DFT results

Task: estimate the PET-OMat-S (machine-learned potential) result for ordered Cd₀.₂₅Hg₀.₇₅Se₀.₂₅Te₀.₇₅ [P4/mmm].
Answer: bulk modulus K 48 GPa

Q: What does MACE-MPA-0 (machine-learned potential) give for ordered ZrSn₀.₅Ge₀.₅O₄ [Cmm2]?
A: The bulk modulus K is 182 GPa.

Q: What does MACE-MPA-0 (machine-learned potential) give for ordered Ta₀.₅Nb₀.₅MoP₂ [Amm2]?
A: The bulk modulus K is 220 GPa.

Task: estimate the LDA result for zinc telluride [R3m].
Answer: bulk modulus K 56 GPa
Experiment gives ZnTe (cubic ZnS type, F-43m) a bulk modulus of 51 GPa (mean cation polyhedral modulus, equals crystal's by symmetry).

Q: What does SevenNet-l3i5 (machine-learned potential) give for paraelectric LN?
A: The bulk modulus K is 142 GPa.
Measurements on LiNbO3 (trigonal, R3c) find a bulk modulus of 114.9 GPa (single crystal, 293 K, Hill average of single-crystal constants, adiabatic, resonance).

Task: estimate the PET-OMat-S (machine-learned potential) result for Li8TiO6 [P63cm].
Answer: bulk modulus K 72 GPa

Task: estimate the MACE-MPA-0 (machine-learned potential) result for AgCdCu [Imma].
Answer: bulk modulus K 77 GPa

Q: What does PBEsol give for Li₂MgPb [P6₃/mmc]?
A: The bulk modulus K is 29 GPa.